Calculated properties

Formula & Symmetry & Functional & Remark & Magnetic moment [μB/atom] \\
\hline
Be$_3$SiAs$_2$Te$_2$ & P-4m2 & r2SCAN+rVV10 & - & 0.00 \\
ULi3F6 & Cmcm & DFT-HSE06 & - & 0.30 \\
CaPt2AuB & P4mm & DFT-r2SCAN & - & 0.00 \\
CaNd$_3$Te$_4$ & Pm-3m & DFT-r2SCAN & 4f moments left out & 0.00 \\
Na$_3$PdH$_5$ & P4/mbm & r2SCAN+rVV10 & - & 0.00 \\
Hf$_2$Os$_4$SnGe & R-3m & DFT-r2SCAN & - & 0.00 \\
TiMnFeBe & F-43m & DFT-r2SCAN & - & 0.75 \\
CsGa5Te8 & I-4m2 & r2SCAN+rVV10 & - & 0.00 \\
Mg$_2$GeS$_3$ & P2$_1$/c & HSE06+D3 & - & 0.00 \\
HfTa$_2$Fe$_3$Sb$_3$ & Imm2 & DFT-r2SCAN & - & 0.00 \\
Fe$_8$Co$_3$Au & P4/nmm & DFT-r2SCAN & the magnetic order is undecided & 2.30 \\
MgCd3Te8 & R-3 & r2SCAN+rVV10 & - & 0.00 \\
SrCa$_2$LaIr & P4/mmm & DFT-r2SCAN & - & 0.00 \\
InGaTe$_2$ & P6$_3$mc & HSEsol & - & 0.00 \\
CaSm2Se4 & I-42d & HSEsol & 4f moments left out & 0.00 \\
TaFeB$_3$ & Cmcm & DFT-r2SCAN & - & 0.00 \\